With LAK on r²SCAN geometries, we obtain for a Ga atom (with a share of the trapped electrons; neighbours O at 1.94, 1.95, 2.03 and 2.05 Å; nearest metal Ga at 2.47 Å; 2.64 Å from the defect) at interstitial H (charge -1; as a hydroxyl; nearest metals Zn at 2.4 Å, Zn at 2.5 Å, Ga at 2.6 Å, Zn at 2.7 Å and Ga at 2.9 Å) in a-Ga-Zn-O (cation ratio Ga:Zn = 1:1) (remark: such values missed their lab check; a learned potential made the glass; metals trap two of the electrons) a quadrupole coupling C_Q of ⁷¹Ga of -28.8 MHz and a field-gradient asymmetry η of 0.60.
Calculations on a Ga atom (bonded to 4 O at 1.83 to 1.86 Å) in non-crystalline In–Ga–Zn oxide with [In]:[Ga]:[Zn] = 1:2:1 (defect-free, quenched sample 8) with HSE06 on r²SCAN geometries (remark: such values missed their lab check; a learned potential made the glass) yield a quadrupole coupling C_Q of ⁷¹Ga of 10.0 MHz.
With r2SCAN meta-GGA, we obtain for a Ga atom (bonded to 5 O; 3.90 Å from the defect) at an O vacancy with one H 3.3 Å away (charge -1; as H on metal; the missing O was bonded to 3 In and 1 Zn; the metals nearest to the vacant site are In at 1.7 Å, In at 2.1 Å, In at 2.5 Å, In at 2.7 Å and Zn at 3.7 Å) in non-crystalline In–Ga–Zn oxide with [In]:[Ga]:[Zn] = 3:1:2 (remark: such values missed their lab check; a learned potential made the glass; it may ionize in a larger cell; metals trap two of the electrons, and in HSE06 such forms are almost never as stable as charge +1) a quadrupole coupling C_Q of ⁷¹Ga of -20.0 MHz and a field-gradient asymmetry η of 0.81.
Calculations on a Ga atom (bonded to 4 O at 1.82 to 1.91 Å) (the lower in coupling of 2 such) in non-crystalline In–Ga–Zn oxide with [In]:[Ga]:[Zn] = 2:3:1 (defect-free, quenched sample 7) with r2SCAN meta-GGA (remark: such values missed their lab check; a learned potential made the glass) yield a quadrupole coupling C_Q of ⁷¹Ga of -12.2 MHz and a field-gradient asymmetry η of 0.77.
With r2SCAN meta-GGA, we obtain for a Ga atom (bonded to 4 O at 1.81 to 1.87 Å) in non-crystalline In–Ga–Zn oxide with [In]:[Ga]:[Zn] = 1:4:1 (defect-free, quenched sample 4) (remark: such values missed their lab check; a learned potential made the glass; the sign means little, as η is near 1) a quadrupole coupling C_Q of ⁷¹Ga of -13.5 MHz and a field-gradient asymmetry η of 0.95.
With HSE06 on r²SCAN geometries, we obtain for a Ga atom (bonded to 4 O; 2.98 Å from the defect) at interstitial H (charge +1; as a hydroxyl; nearest metals Ga at 2.3 Å, Zn at 2.6 Å, Zn at 2.6 Å, Ga at 3.0 Å and Zn at 3.3 Å) in amorphous Ga-Zn oxide (Ga:Zn = 2:1) (remark: such values missed their lab check; a learned potential made the glass) a quadrupole coupling C_Q of ⁷¹Ga of 14.0 MHz.
With r2SCAN meta-GGA, we obtain for a Ga atom (bonded to 4 O; 3.83 Å from the defect) at an O vacancy (charge 0; the missing O was bonded to 1 In and 2 Ga; nearest metals Ga at 1.7 Å, In at 1.8 Å, Ga at 2.4 Å, Ga at 3.4 Å and Ga at 3.4 Å) in a-In-Ga-O (cation ratio In:Ga = 1:2) (remark: such values missed their lab check; a learned potential made the glass; it may ionize in a larger cell) a quadrupole coupling C_Q of ⁷¹Ga of 15.8 MHz and a field-gradient asymmetry η of 0.81.
Calculations on a Ga atom (neighbours O at 1.82, 1.85, 1.88 and 1.97 Å; nearest metal Ga at 2.82 Å; 2.32 Å from the defect) at an O vacancy (charge +2; the missing O was bonded to 4 Ga; nearest metals Ga at 2.1 Å, Ga at 2.1 Å, Ga at 2.3 Å, Ga at 2.4 Å and Ga at 3.1 Å) in Ga₂O₃ in the amorphous phase with LAK on r²SCAN geometries (remark: such values missed their lab check; a learned potential made the glass) yield a quadrupole coupling C_Q of ⁷¹Ga of 40.4 MHz and a field-gradient asymmetry η of 0.55.
Calculations on a Ga atom (bonded to 4 O; 3.63 Å from the defect) at an O vacancy holding one H (charge +1; as H on metal; the missing O was bonded to 3 Ga; nearest metals Ga at 1.5 Å, Ga at 1.9 Å, Ga at 3.4 Å, Ga at 3.6 Å and Ga at 3.6 Å) in a-In-Ga-O (cation ratio In:Ga = 1:5) with LAK on r²SCAN geometries (remark: such values missed their lab check; a learned potential made the glass; includes a lasting rearrangement of the glass) yield a quadrupole coupling C_Q of ⁷¹Ga of 29.9 MHz.
With r2SCAN meta-GGA, we obtain for a Ga atom (bonded to 4 O; 2.46 Å from the defect) at interstitial H (charge -1; as H on metal; nearest metals Zn at 1.6 Å, Zn at 2.0 Å, Zn at 2.4 Å, Ga at 2.5 Å and Ga at 2.9 Å) in a-Ga-Zn-O (cation ratio Ga:Zn = 1:2) (remark: such values missed their lab check; a learned potential made the glass; usually not the lowest form at this charge; includes a lasting rearrangement of the glass) a quadrupole coupling C_Q of ⁷¹Ga of 22.7 MHz and a field-gradient asymmetry η of 0.64.
Calculations on a Ga atom (bonded to 4 O; to 5 O without the defect; 2.86 Å from the defect) at an O vacancy with one H 3.9 Å away (charge -1; as H on metal; the missing O was bonded to 2 Ga and 2 Zn; the metals nearest to the vacant site are Ga at 1.4 Å, Ga at 1.7 Å, Ga at 2.1 Å, Ga at 3.0 Å and Ga at 3.6 Å) in a-Ga-Zn-O (cation ratio Ga:Zn = 5:1) with r2SCAN meta-GGA (remark: such values missed their lab check; a learned potential made the glass; metals trap two of the electrons) yield a quadrupole coupling C_Q of ⁷¹Ga of 20.9 MHz and a field-gradient asymmetry η of 0.52.
Calculations on a Ga atom (bonded to 4 O at 1.83 to 1.87 Å) in a-In-Ga-O (cation ratio In:Ga = 1:1) (defect-free, quenched sample 8) with HSE06 on r²SCAN geometries (remark: such values missed their lab check; a learned potential made the glass) yield a quadrupole coupling C_Q of ⁷¹Ga of -18.2 MHz.
Calculations on a Ga atom (neighbours O at 1.81, 1.84, 1.85 and 1.91 Å; nearest metal In at 3.10 Å; 2.43 Å from the defect) at interstitial H (charge +1; as a hydroxyl; nearest metals Ga at 2.4 Å, Zn at 2.5 Å, In at 2.9 Å, Zn at 3.0 Å and Ga at 3.3 Å) in amorphous phase of InGaZnO₄ (3 K/ps quench) with r2SCAN meta-GGA (remark: such values missed their lab check; a learned potential made the glass; the sign means little, as η is near 1) yield a quadrupole coupling C_Q of ⁷¹Ga of -16.3 MHz and a field-gradient asymmetry η of 0.92.
Calculations on a Ga atom (bonded to 4 O; 3.60 Å from the defect) at an O vacancy (charge 0; the missing O was bonded to 2 In and 1 Ga; nearest metals In at 1.6 Å, Ga at 1.7 Å, In at 2.2 Å, In at 3.1 Å and Zn at 3.5 Å) in amorphous In-Ga-Zn oxide (In:Ga:Zn = 3:1:1) with r2SCAN meta-GGA (remark: such values missed their lab check; a learned potential made the glass) yield a quadrupole coupling C_Q of ⁷¹Ga of 16.8 MHz and a field-gradient asymmetry η of 0.63.
Calculations on a Ga atom (bonded to 4 O at 1.83 to 1.89 Å) in non-crystalline In–Ga–Zn oxide with [In]:[Ga]:[Zn] = 1:3:2 (defect-free, quenched sample 6) with HSE06 on r²SCAN geometries (remark: such values missed their lab check; a learned potential made the glass; the sign means little, as η is near 1) yield a quadrupole coupling C_Q of ⁷¹Ga of -14.3 MHz.
With HSE06 on r²SCAN geometries, we obtain for a Ga atom (bonded to 5 O; 2.49 Å from the defect) at interstitial H (charge +1; as a hydroxyl; nearest metals Ga at 2.5 Å, In at 2.7 Å, In at 2.8 Å, Ga at 3.1 Å and In at 3.1 Å) in a-In-Ga-O (cation ratio In:Ga = 2:1) (remark: such values missed their lab check; a learned potential made the glass; includes a lasting rearrangement of the glass; the sign means little, as η is near 1) a quadrupole coupling C_Q of ⁷¹Ga of -14.6 MHz.
Calculations on a Ga atom (bonded to 4 O and 1 H; to 4 O without the defect; 1.72 Å from the defect) at an O vacancy holding one H (charge -1; as H on metal; the missing O was bonded to 1 In, 1 Ga and 2 Zn; nearest metals In at 1.6 Å, Ga at 1.6 Å, Zn at 2.5 Å, Ga at 2.9 Å and Zn at 2.9 Å) in non-crystalline In–Ga–Zn oxide with [In]:[Ga]:[Zn] = 1:1:2 with LAK on r²SCAN geometries (remark: such values missed their lab check; a learned potential made the glass; metals trap two of the electrons, and in HSE06 such forms are almost never as stable as charge +1; the sign means little, as η is near 1) yield a quadrupole coupling C_Q of ⁷¹Ga of 15.2 MHz.
With r2SCAN meta-GGA, we obtain for a Ga atom (neighbours O at 1.84, 1.89, 1.96 and 2.04 Å; H at 1.69 Å; nearest metal In at 3.15 Å; 1.69 Å from the defect) at interstitial H (charge -1; as H on metal; nearest metals Ga at 1.7 Å, In at 2.0 Å, Ga at 2.6 Å, In at 3.6 Å and Ga at 3.7 Å) in a-In-Ga-O (cation ratio In:Ga = 3:1) (remark: such values missed their lab check; a learned potential made the glass; usually not the lowest form at this charge) a quadrupole coupling C_Q of ⁷¹Ga of 10.5 MHz and a field-gradient asymmetry η of 0.50.
Calculations on a Ga atom (bonded to 5 O; to 6 O without the defect; 3.54 Å from the defect) at interstitial H (charge -1; as H on metal; nearest metals Zn at 1.8 Å, In at 1.8 Å, In at 2.7 Å, Zn at 3.3 Å and Zn at 3.3 Å) in amorphous In-Ga-Zn oxide (In:Ga:Zn = 3:2:1) with r2SCAN meta-GGA (remark: such values missed their lab check; a learned potential made the glass; usually not the lowest form at this charge) yield a quadrupole coupling C_Q of ⁷¹Ga of -24.2 MHz and a field-gradient asymmetry η of 0.46.
Calculations on a Ga atom (bonded to 5 O; 3.87 Å from the defect) at an O vacancy holding one H (charge +1; as H on metal; the missing O was bonded to 2 In and 1 Zn; nearest metals In at 2.1 Å, Zn at 2.5 Å, Zn at 2.6 Å, In at 2.7 Å and Zn at 3.2 Å) in non-crystalline In–Ga–Zn oxide with [In]:[Ga]:[Zn] = 2:1:2 with r2SCAN meta-GGA (remark: such values missed their lab check; a learned potential made the glass) yield a quadrupole coupling C_Q of ⁷¹Ga of -18.5 MHz and a field-gradient asymmetry η of 0.22.
Calculations on a Ga atom (bonded to 4 O; 2.82 Å from the defect) at interstitial H (charge +1; as a hydroxyl; nearest metals Zn at 2.4 Å, Zn at 2.4 Å, Zn at 2.5 Å, In at 2.8 Å and Ga at 2.8 Å) in non-crystalline In–Ga–Zn oxide with [In]:[Ga]:[Zn] = 1:3:6 with LAK on r²SCAN geometries (remark: such values missed their lab check; a learned potential made the glass; includes a lasting rearrangement of the glass) yield a quadrupole coupling C_Q of ⁷¹Ga of -9.8 MHz.